Calculated properties

| formula | symmetry | method | E_f [eV per atom] | lab value |
|---|---|---|---|---|
| La₂AcNpO₈ | P2₁/m | r2SCAN | -3.34 | - |
| MoBeSi | P4/nmm | r2SCAN | -0.15 | - |
| TlBiO₂ | P2 | HSE06 | -0.87 | - |
| NaPF6 | Fm-3m | r2SCAN | -2.95 | - |
| Co₂Sn₃Te₃ | R-3 | r2SCAN | -0.18 | - |
| Cu₃Te₂Se | Pmmn | r2SCAN+rVV10 | -0.10 | - |
| KAuTe | Pmma | r2SCAN+rVV10 | -0.69 | - |
| delafossite LaCuO₂ | R-3m | r2SCAN | -2.50 | - |
| Sc2Ta4O2Se11 | P-3m1 | r2SCAN+rVV10 | -1.31 | - |
| BaPo(BO₃)₂ | R-3 | PBEsol | -2.24 | - |
| H₂O | I4₁md | r2SCAN | -1.03 | H2O (ice, P63/mmc): formation enthalpy = -292.72 kJ/mol (298 K) |
| Pt₂SbTe | R3m | r2SCAN+rVV10 | -0.32 | - |
| Lu₂Ir₂Ge | Immm | r2SCAN+rVV10 | -0.93 | - |
| AgHgScI₆ | P312 | r2SCAN+rVV10 | -0.78 | - |
| LiMgVO₄ | Cmcm | r2SCAN | -2.60 | - |
| LuO(OH) | P21/m | r2SCAN | -2.84 | - |
| BeNiF₆ | R-3 | HSE06 | -2.07 | - |
| KGaCl₄ | Pnna | r2SCAN | -1.74 | - |
| Nd₃CuGeO₇ | P6₃ | r2SCAN | -2.83 | - |
| La(CN₂)Cl | P2₁/m | r2SCAN | -1.47 | - |
| KTh₂Te₆ | I4/mmm | vdW-DF-cx | -0.98 | - |
| Lu₃ScS₂Br₄ | P3m1 | r2SCAN+rVV10 | -1.97 | - |
| Li2ThCl6 | P312 | r2SCAN+rVV10 | -2.33 | - |
| NaBa₂NH₂ | P-3m1 | r2SCAN+rVV10 | -0.53 | - |
| La₂Al | P6₃/mmc | r2SCAN | -0.28 | - |
| GaAlCl₄ | Pnma | r2SCAN+D4 | -1.51 | - |
| SrPd3Be2 | P6/mmm | r2SCAN | -0.60 | - |
| LiBa₂Au | Amm2 | r2SCAN | -0.39 | - |
| NaBiTe₂ | R-3m | r2SCAN+rVV10 | -0.64 | - |
| CsRbGe₂Br₆ | R3 | r2SCAN | -1.21 | - |
| K2NiF4-type Ca₂GeO₄ | - | HSE06 | -2.52 | - |
| CuSH | R3m | r2SCAN+rVV10 | -0.13 | - |